Compound	Space group	System	Theory	Remark	E_vac − E_CBM [eV]
(11-20) TaKO3 surface	R-3, No. 148	t_film = 8.1 Å	rev-vdW-DF2	-	2.34
(110) CdO surface	I4/m, No. 87	t_film = 12.8 Å	vdW-DF3-opt2	-	5.13
ScVO3	R-3	(0001) surface, 9.3 Å film	HSE06 hybrid DFT	doubtful	4.22
CaHgO2	P63/mmc	(11-20) surface, 5.3 Å film	DFT-LDA	-	2.84